Calculated properties

IrY2Si2, (100) film, about 13 Å thick (on the ordered crystal's own axes), with Lu for the outermost Y
functional: HISS+SOC
DOS near EF (about ±0.2 eV): 0.411 states/eV per atom

LaNi2GeSb (P4/nmm), (110) surface, 6.4 Å film
functional: PBEsol
surface energy per unit area: 1.36 J m-2